DFT results

Task: estimate the HSE06@PBE result for alpha-quartz SiO2(0001) surface in P3221 (7.3-Å-thick slab).
Answer: electron affinity (EA) 4.17 eV
In the lab, SiO2 (amorphous) shows an electron affinity of 0.9 eV (300 K, approximate).

Q: What does PBEsol give for the (001) surface of MgInBi in Pnma (12.8 Å film)?
A: The electron work function is 3.93 eV.

Task: estimate the TM result for Au2Sn3 in R-3c (remark: doubtful: it includes the strain energy of another functional's geometry).
Answer: formation enthalpy -0.09 eV atom⁻¹

Task: estimate the r2SCAN result for neutral vanadium on the manganese site in ZrVMn4 in F-43m (supercell size: 24 atoms, reference: pure elements) (remark: doubtful: it includes the strain energy of another functional's geometry).
Answer: defect formation enthalpy ΔH_f 0.04 eV

Task: estimate the HISS result for Ba2ZnAsSb in P21/m.
Answer: theoretical E_g (direct) 1.137 eV

Task: estimate the PBEsol result for ordered Mg0.8Zn0.2Se(100) surface in I-4m2 (6.2-Å-thick slab).
Answer: specific surface energy 0.51 J m⁻²

Task: estimate the PBEsol result for a two-dimensional structure of ordered Sb2Se1.5Te1.5 (remark: doubtful).
Answer: electron affinity (EA) 4.59 eV

Q: What does HSE06 give for ScNi2Zn in P4/mmm (remark: doubtful: it includes the strain energy of another functional's geometry)?
A: The formation enthalpy is -0.41 eV atom⁻¹.

Task: estimate the r2SCAN result for neutral molybdenum on the niobium site in NbMo5 in C2/m (36-site supercell).
Answer: DOS within ~0.4 eV of E_F 0.538 states/eV per atom

Q: What does r2SCAN give for CaCu2Ge in P63/mmc?
A: The lattice constant a is 4.150 Å, the length of lattice vector c is 9.869 Å, the density ρ is 5.411 g/cm3, the average nearest-neighbor distance is 2.565 Å and the shortest interatomic distance is 2.441 Å.

Q: What does PBEsol give for Fe2P2O7(010) surface in C2/m (11.9-Å-thick slab) (remark: doubtful: the cells may differ in a second way, such as a distortion that only some of them made, so their differences needn't come from the stated change)?
A: The electron affinity (EA) is 4.57 eV.

Q: What does r2SCAN give for Ti2Mo3Si4 in P21/c?
A: The DOS within ~0.4 eV of E_F is 0.652 states/eV per atom.

Q: What does r2SCAN give for a neutral silicon-site vacancy in Mn2FeSi in I4/mmm (32-site supercell)?
A: The DOS within ~0.4 eV of E_F is 0.774 states/eV per atom and the electron spin polarization in an energy window around E_F is -13.33 %.

Q: What does revTPSS give for Ba3Be3As2PH3 in R3?
A: The cell volume per atom is 17.9 Å³/atom.

Q: What does r2SCAN give for Mn2Ni4Zn3(001) surface in C2/m (14.7-Å-thick slab)?
A: The DOS within ~0.2 eV of E_F is 0.536 states/eV per atom, the electron spin polarization in an energy window around E_F is -29.83 % and the largest local spin magnetic moment μ_spin is 3.650 μB.

Q: What does r2SCAN+SOC give for Zr3C2N(10-10) surface in P-3m1 (8.5-Å-thick slab)?
A: The specific surface energy is 3.81 J m⁻².

Q: What does r2SCAN give for SrPdNiGa5(010) surface in Imm2 (17.8-Å-thick slab)?
A: The average nearest-neighbor distance is 2.511 Å, the separation of the film's two opposite outermost atomic planes is 16.76 Å and the shortest interatomic distance is 2.262 Å.

Q: What does rev-vdW-DF2 give for a neutral interstitial boron atom in Hf3ZrIn3 in P63/m (28-site supercell)?
A: The DOS within ~0.4 eV of E_F is 0.688 states/eV per atom.

Task: estimate the PBEsol result for scandium on the titanium site in TiS in P-6m2 (substitution level 1/18).
Answer: DOS within ~0.4 eV of E_F 0.432 states/eV per atom

Task: estimate the rev-vdW-DF2 result for a two-dimensional structure of ordered HfS1.5Te0.5 in C2/m (1L) (remark: doubtful: it includes the strain energy of another functional's geometry).
Answer: formation enthalpy -1.47 eV atom⁻¹

Task: estimate the r2SCAN result for Pb4SnS4Se in Cm.
Answer: lattice constant a 14.03 Å, lattice constant b 4.226 Å and length of lattice vector c 10.43 Å

Task: estimate the MS-B86bl result for a neutral niobium-site vacancy in SrNbO3 in R-3c (supercell size: 40 atoms, reference: pure elements) (remark: doubtful: it includes the strain energy of another functional's geometry).
Answer: defect formation enthalpy ΔH_f 1.14 eV

Task: estimate the HSE06 result for the (110) surface of MnIr2Al3 in P4/mmm (8.3 Å film).
Answer: theoretical bandgap 0.00 eV

Task: estimate the PBEsol result for the (110) surface of BaCaZnAs2 in Cmc21 (12.5 Å film).
Answer: average nearest-neighbor distance 2.706 Å, separation of the film's two opposite outermost atomic planes 11.88 Å and shortest interatomic distance 2.438 Å

Task: estimate the r2SCAN result for zinc on the copper site (6-fold site) in GdCuCd in P31m (substitution level 1/9) (remark: doubtful).
Answer: net magnetic moment of the simulation cell (spin only) 69.83 μB

Q: What does rVV10 give for Te substituting for Cl (site 1 of 3) in WCl4 in C2/m (1 in 24)?
A: The substitution energy E_sub is 1.24 eV.

Task: estimate the OFR2 result for Hg substituting for Cd in Cu2CdO4 in I41/a (1 in 4) (remark: doubtful: it includes the strain energy of another functional's geometry).
Answer: substitution energy E_sub 1.94 eV

Task: estimate the HSE06 result for V12Al3Sn in Fm-3.
Answer: theoretical bandgap 0.00 eV

Q: What does PBEsol give for CsLaSTe(11-20) surface in R3m (11.2-Å-thick slab)?
A: The electron affinity (EA) is 2.36 eV.

Task: estimate the rev-vdW-DF2 result for RbSrCl3 in P4/mbm.
Answer: cell volume per atom 33.5 Å³/atom

Q: What does PBEsol give for ScGaSi2O7 in C2?
A: The static relative permittivity is 10.6.

Q: What does PET-OMat-S (machine-learned potential) give for TaTiSi3C5 in Cm?
A: The aggregate shear-wave velocity V_S is 3.903 km s⁻¹ and the Debye temperature from elastic constants is 571.1 K.